rhombohedral Mo$_{3}$PaCs$_{2}$O$_{12}$ in R$\bar{3}$m, rhombohedral was studied in HSE06, where its calculated electronic band gap equals 0.00 eV.
rhombohedral AgBa$_{2}$N in R3m, rhombohedral was studied in r²SCAN+rVV10, where its bulk modulus divided by modulus of rigidity equals 2.55, its longitudinal speed of sound equals 3.01 km s⁻¹, its v$_{t}$ equals 1.53 km s⁻¹, its mean acoustic wave velocity equals 1.71 km s⁻¹, its characteristic Debye temperature Θ equals 167 K and its minimum lattice thermal conductivity κ$_{min}$ equals 0.36 W/(m·K).
Within HSE06, rhombohedral PtGd$_{2}$Br$_{2}$ in R$\bar{3}$m, rhombohedral is found to have a calculated electronic band gap of 0.00 eV.
Within r²SCAN+rVV10, S2O5F2 in P-421c is found to have an effective mass of electrons in the (001) plane of 0.73 m_0 and an electron effective mass along the c axis of 0.87 m_0.
Within r2SCAN, monoclinic Pd$_{2}$Sr$_{2}$Ba$_{3}$ in C2/m, monoclinic is found to have a bulk modulus of 15 GPa.
monoclinic C$_{7}$H$_{15}$BrN$_{2}$O in P2$_{1}$, monoclinic was studied in r²SCAN+rVV10, where its electron occupation of the 2p subshell per nitrogen atom equals 3.0, its occupied N 2p band center relative to the valence band maximum equals -4.00 eV, its electron occupation of the 4p subshell per bromine atom equals 5.7 and its occupied Br 4p band center relative to the valence band maximum equals -0.18 eV.
tetragonal HfMg$_{2}$Sc$_{5}$ in I4/mmm, tetragonal was studied in r2SCAN, where its zz component of the Mg electric-field-gradient tensor in its principal axis system equals -0.44 ×10²¹ V/m², its (V$_{xx}$ − V$_{yy}$)/V$_{zz}$ at the Mg site equals 0.00, its Mg quadrupolar coupling constant C$_{Q}$ (absolute value) equals 2.14 MHz, its highest-frequency Mg NQR line equals 0.641 MHz, its zz component of the Hf electric-field-gradient tensor in its principal axis system equals 4.59 ×10²¹ V/m² and its (V$_{xx}$ − V$_{yy}$)/V$_{zz}$ at the Hf site equals 0.00.
Within r²SCAN+rVV10, orthorhombic BiBa$_{6}$Se$_{4}$ in Cmcm, orthorhombic is found to have a formation energy from the elements of -1.99 eV/atom.
tetragonal Ga$_{4}$Zn$_{3}$NiCa$_{2}$ in P$\bar{4}$m2, tetragonal was studied in r2SCAN, where its formation energy from the elements equals -0.38 eV/atom.
Within r²SCAN+rVV10, monoclinic Sc$_{2}$MgBr$_{6}$ in C2/m, monoclinic is found to have an electron effective mass along [010] of 0.93 m_0.
Within r²SCAN+U, MnFeSi2O6 in C2/c is found to have an electron occupation of the 2p subshell per oxygen atom of 5.2 and an occupied O 2p band center relative to the valence band maximum of -4.38 eV.
NaRe2O2Cl6 in Immm was studied in r²SCAN+rVV10, where its interband imaginary permittivity ε″ at 3 eV equals 4.2 and its interband imaginary permittivity ε″ at 5 eV equals 3.4.
Within r2SCAN, La3Y2In3 in Immm is found to have an orbital-resolved DOS at E$_{F}$ for La 5d (eV⁻¹ per La atom) of 1.34, an orbital-resolved DOS at E$_{F}$ for La 4f (eV⁻¹ per La atom) of 0.11, an orbital-resolved DOS at E$_{F}$ for Y 4d (eV⁻¹ per Y atom) of 1.08, an orbital-resolved DOS at E$_{F}$ for In 5s (eV⁻¹ per In atom) of 0.052 and an orbital-resolved DOS at E$_{F}$ for In 5p (eV⁻¹ per In atom) of 0.58.
Within r2SCAN, Y6SnS5 in C2/m is found to have an avg. Bader charge (Y) of 1.74 e, an avg. Bader charge (Sn) of -2.00 e and an avg. Bader charge (S) of -1.68 e.
triclinic Ba$_{3}$Ni$_{6}$V$_{2}$O$_{24}$As$_{4}$ in P1, triclinic was studied in r²SCAN+U, where its modulus of rigidity equals 45.1 GPa, its Young's modulus (Y) equals 112 GPa, its transverse contraction ratio equals 0.24, its D$_{calc}$ equals 5.14 g cm⁻³, its incompressibility K equals 58.0 GPa and its universal elastic anisotropy index equals 1.3.
Within r²SCAN+rVV10, monoclinic InRb$_{2}$Br$_{3}$ in C2/c, monoclinic is found to have a density of states effective mass for electrons of 1.6 m_0, an effective density of states for electrons at room temperature of 4.9e+19 cm⁻³, a spacing of the two lowest CBs of 0.06 eV, an effective hole mass of 1.2 m_0, a hole DOS effective mass of 6.0 m_0 and an effective density of states at the valence band edge at room temperature of 3.7e+20 cm⁻³.
triclinic RuCu$_{2}$TlCl$_{8}$ in P$\bar{1}$, triclinic was studied in r²SCAN+U+rVV10, where its occupied Ru 4d band center relative to the valence band maximum equals -3.55 eV, its electron occupation of the 3p subshell per chlorine atom equals 5.4 and its occupied Cl 3p band center relative to the valence band maximum equals -3.26 eV.
tetragonal Cu$_{2}$Sc in I4/mmm, tetragonal was studied in r2SCAN, where its density of electronic states at ε$_{F}$ equals 0.36 per eV per atom.
hexagonal CuDyGe in P6$_{3}$mc, hexagonal was studied in r2SCAN, where its zz component of the Cu electric-field-gradient tensor in its principal axis system equals 5.32 ×10²¹ V/m², its (V$_{xx}$ − V$_{yy}$)/V$_{zz}$ at the Cu site equals 0.00, its Cu quadrupolar coupling constant C$_{Q}$ (absolute value) equals 28.3 MHz, its highest-frequency Cu NQR line equals 14.1 MHz, its zz component of the Ge electric-field-gradient tensor in its principal axis system equals 2.78 ×10²¹ V/m² and its (V$_{xx}$ − V$_{yy}$)/V$_{zz}$ at the Ge site equals 0.00.
tetragonal GaRu$_{5}$Hf$_{2}$Si$_{2}$ in P4/mbm, tetragonal was studied in r2SCAN, where its total DOS at the Fermi energy calculated with SOC equals 0.30 per eV per atom.
monoclinic Al$_{5}$GaMn$_{4}$ in C2/m, monoclinic was studied in r2SCAN, where its modulus of rigidity equals 67.6 GPa, its Young's modulus (Y) equals 163 GPa, its transverse contraction ratio equals 0.20, its D$_{calc}$ equals 4.66 g cm⁻³, its incompressibility K equals 91.5 GPa and its universal elastic anisotropy index equals 0.23.
Ce2YNi2Si2 in R-3m was studied in r2SCAN, where its magnetisation μ$_{0M}$ equals 0.096 T and its spin polarisation at the Fermi level equals 55 %.
Ba2SrTaO6 in P21/c was studied in r2SCAN, where its Sr quadrupolar coupling constant C$_{Q}$ (absolute value) equals 17.9 MHz, its highest-frequency Sr NQR line equals 2.85 MHz, its zz component of the Ta electric-field-gradient tensor in its principal axis system equals -4.02 ×10²¹ V/m², its (V$_{xx}$ − V$_{yy}$)/V$_{zz}$ at the Ta site equals 0.88, its Ta quadrupolar coupling constant C$_{Q}$ (absolute value) equals 308 MHz and its highest-frequency Ta NQR line equals 60.6 MHz.
orthorhombic Y$_{2}$Te$_{5}$ in Cmcm, orthorhombic was studied in r²SCAN+rVV10, where its real permittivity ε′ at 633 nm equals 0.51 and its imaginary part of the dielectric function at 633 nm equals 3.3.